Simulation summary

* heavily zinc-doped 3C-SiC (F-43m) with 1.56% carbon-site substitution (7.6×10²⁰ cm⁻³), periodic dopants in the neutral charge state, lattice vectors of the r2SCAN-relaxed undoped host, spin-orbit effects omitted: TASK on r²SCAN geometries (remark: not checked against measurements) spin-down (minority) shift on doping of the lowest branch of the split conduction band edge -0.031 eV, spectral weight (SW) of the lowest-energy minority-spin level arising from CBM splitting 32 %, minority-spin CB edge shift (doped − undoped), second-lowest split level 0.090 eV, minority-spin spectral weight of the second-lowest level of the split conduction band edge 65 %
* w-Zn0.67Mg0.33O:Sr with Sr at 16.7% of cation sites, no applied stress, one quasirandom Zn24Mg16Sr8O48 supercell, single-domain homogeneous reversal by way of the h-BN-type structure: r²SCAN+rVV10 mean anion displacement relative to the cations 1.139 Å, mean effective charge of an anion over its switching displacement -2.01 e